Within r2SCAN meta-GGA, CaAu4ZnIn2 intermetallic (R-3m) is found to have an orbital-resolved DOS at EF for Ca 3d (eV⁻¹ per Ca atom) of 0.32, an orbital-resolved DOS at EF for Au 5d (eV⁻¹ per Au atom) of 0.066, an orbital-resolved DOS at EF for Zn 3d (eV⁻¹ per Zn atom) of 0.005, an orbital-resolved DOS at EF for In 5s (eV⁻¹ per In atom) of 0.098 and an orbital-resolved DOS at EF for In 5p (eV⁻¹ per In atom) of 0.44.
Within r2SCAN meta-GGA, BaPd2Al (R-3m) is found to have a V/N of 23.8 A^3/atom.
orthorhombic EuCrO3 was studied in r2SCAN+U, where its principal EFG component Vzz at the Cr site equals -1.20 ×10²¹ V/m², its ηQ(Cr) equals 0.23, its unsigned quadrupole coupling constant (QCC) of Cr equals 4.35 MHz and its position of the highest-frequency peak in the chromium NQR spectrum equals 2.20 MHz.
The 237Np Mössbauer parameters of rhodium neptunium ruthenium oxide (RhNpRuO6) (P-31c) was studied in r2SCAN meta-GGA, where its Np IS vs. NpAl2 equals -48 mm/s.